r2SCAN meta-GGA run on ScSe2, Y(Sc) in a sheet, sublattice concentration 1/12 finished: substitution energy = -0.39 eV
HISS run on Sc2IrCo (110) surface [Fm-3m], d_slab = 8.9 Å (remark: doubtful) finished: work function = 3.83 eV
HSE06 hybrid DFT run on BaZrN2 (100) surface [P4/nmm], d_slab = 10.3 Å finished: surface energy = 1.07 J/m²
vdW-DF2 run on Y2NiZnO6 (11-20) surface [R-3], d_slab = 5.4 Å finished: calculated smallest direct gap = 0.541 eV
DFT-LDA run on CsFeGaF6 (11-20) surface [P312], d_slab = 10.8 Å finished: largest spin moment on one atom = 3.625 μB
PET-OMat-S (machine-learned potential) run on Au2GaSn2 [Cmc21] finished: shear modulus (Hill average) = 9.63 GPa, Young's modulus (Hill average) = 27.29 GPa, Poisson's ratio (Hill average) = 0.417, longitudinal speed of sound in a polycrystal = 2.692 km/s, transverse speed of sound in a polycrystal = 1.015 km/s, elastic Debye temperature = 117.4 K
HLE16 run on Cs3Rb2CuSb2 [R-3m], v(Cs)^{0} (next to 4 Cs, 3 Cu, 4 Rb and 3 Sb), cell size N_atoms = 32 finished: net spin moment of the cell = 0.999 μB, largest spin moment on one atom = 0.098 μB
r2SCAN meta-GGA run on VSe5, Mo substituting for V in a sheet, 1 in 6 (remark: doubtful) finished: density of states within about 0.4 eV of the Fermi level = 0.318 states/eV per atom
optB88-vdW run on MoCu3Se4 [P-43m] finished: density of states within about 0.4 eV of the Fermi level = 0.768 states/eV per atom
r2SCAN meta-GGA run on Ga2AlP3 [Pm], v(Al)^{0} (site 2 of 2), cell size N_atoms = 24 finished: mean outward shift of the defect site's first shell of neighbours = 0.005 Å, largest shift of a host atom = 0.097 Å
r2SCAN meta-GGA run on Y3C [Immm] finished: volume = 25.9 Å³ per atom
MACE-MPA-0 (machine-learned potential) run on Na2AgSbCl6 [R3], Mn(Ag), sublattice concentration 1/4 finished: substitution energy = -0.48 eV